Simulation summary

| Compound | Space group | System | Theory | Remark | ΔE_f [eV] |
|---|---|---|---|---|---|
| PrNi4Cd | F-43m | point defect Pr_{Cd}^{×}, 24-atom supercell, elemental reference states | DFT (PBEsol) | - | -0.47 |
| Cu7BiO12 | Im-3 | point defect Va_{Cu}^{×} (6-fold site), 40-atom supercell, elemental reference states | DFT (r2SCAN) | doubtful | 3.58 |
| Y10Sn3As3 | P-62m | point defect Sn_{As}^{×}, 32-atom supercell, elemental reference states | DFT (r2SCAN) | - | 0.89 |
| Mg2BrI3 | Pm | neutral I vacancy (site 1 of 3), 24-atom cell, from the pure elements | SCAN+rVV10 | doubtful: it includes the strain energy of another functional's geometry | 3.69 |
| Hf2Zr3N5 | I4/mmm | point defect Va_{N}^{×} (next to 1 Hf and 5 Zr), 50-atom supercell, elemental reference states | DFT (r2SCAN) | - | 3.45 |
| SrY2Ni4Ga2 | C2/m | neutral Ni vacancy (8-fold site), 27-atom cell, from the pure elements | MS-PBEl | doubtful: it includes the strain energy of another functional's geometry | 0.88 |
| La2Pd5P2 | P4/mmm | neutral C interstitial, 36-atom cell, from the pure elements | DFT (PBEsol) | - | 1.89 |
| MgTiCu4In2 | P4/mmm | point defect In_{Cu}^{×}, 32-atom supercell, elemental reference states | DFT (r2SCAN) | - | 1.22 |